First-principles data

NH₂/NH-terminated β-Si₃N₄(0001) with 6.0 NH₂ nm⁻² and 6.0 NH nm⁻², surface N atom (bonded to Si, and to Mo of the adsorbate; accepting an H bond from N; level with the adsorbate-free surface's top heavy atom) beside the adsorbed product of the step N-MoF5* + NH3 → N-MoF4(NH2)* + HF (earlier: MoF6 binds at N-H and loses F as HF), coverage = 0.67/nm2; r²SCAN+rVV10 (remark: the product may have lower forms); interatomic distance between bonded N and Si atoms: 1.74 Å; distance from surface N to the bonded Mo atom of the adsorbate: 1.77 Å; length of the hydrogen bond accepted from nitrogen, measured between H and the acceptor: 1.87 Å
diamond cubic Si (space group Fd-3m), C on Si's site next to interstitial N, charge +1, Cs symmetry; HSE06 at r²SCAN's lattice; smallest bond length r(N–Si) at the defect centre (64-site cell, one-point Brillouin-zone sampling): 1.691 Å; smallest bond length r(C–Si) at the defect centre (64-site cell, one-point Brillouin-zone sampling): 1.866 Å
Ge-I, complex formed by silicon on a lattice site and nitrogen on a lattice site, C3v-symmetric defect of charge +1, computed at the measured unit-cell dimensions; PBEsol; bond length r(N–Si) at the defect centre (64-site cell, one-point Brillouin-zone sampling): 1.915 Å
quartz (SiO₂) (space group P3₂21), complex formed by a nitrogen-on-oxygen substitution and a magnesium-on-silicon substitution, charge state -1, C1 symmetry; RPBE at r²SCAN's lattice; N–Si bond length at the defect: 1.756 Å
c-In₂O₃, complex formed by a silicon-on-indium substitution and a nitrogen-on-oxygen substitution, charge state 0, C1 symmetry; r²SCAN (remark: the structure may be metastable in r2SCAN); N–Si bond length at the defect: 1.723 Å; mean Si–O distance (defect Si to 3 O neighbours): 1.714 Å; net integrated spin magnetization: 0 μB
HfSiO₄ (space group I4₁/amd), nitrogen-on-oxygen substitution, Cs geometry, charge q = 0; PBEsol at r²SCAN's lattice; N–Si bond length at the defect: 1.707 Å
4H-SiC, complex formed by the nitrogen interstitial and a chlorine-on-carbon substitution, 4H structure, net charge -1, Cs-symmetric geometry; r²SCAN (remark: further local modes may be missing); smallest bond length r(N–Si) at the defect centre: 1.758 Å; net integrated spin magnetization: 1 μB